DFT results

| crystal | system | method | remark | result |
|---|---|---|---|---|
| N vacancy close to the GaN(1-100)/SiO2 interface | 0.5 Å into the GaN from interface 1, total charge +1, reaction: the N vacancy + H2 → 2 H on its cations | HSE06 + transition-state theory with a kT/h prefactor | one path at one site in one model; may include a change elsewhere in the stack; only one step of a longer route, starting from an intermediate; not checked against measurements | log10 of the zero-point-corrected forward rate per second (at 125 °C) 9.4; log10 of the zero-point-corrected forward rate per second (at 400 °C) 11.1; log10 of the zero-point-corrected reverse rate per second (at 125 °C) -6.2; log10 of the zero-point-corrected reverse rate per second (at 400 °C) 1.8 |
| O vacancy close to the GaN(0001)/Al2SiO5 interface | 2.4 Å into the amorphous Al2SiO5 from interface 1, the Ga face, (0001), of GaN against Al2SiO5, total charge 0, reaction: Si-Si + H2 → Si-H + H-Si | r²SCAN+rVV10 + transition-state theory with a kT/h prefactor | one path at one site in one model; the reactants have a lower arrangement; not checked against measurements | log10 of the zero-point-corrected forward rate per second (at 125 °C) 7.9; log10 of the zero-point-corrected forward rate per second (at 400 °C) 10.2 |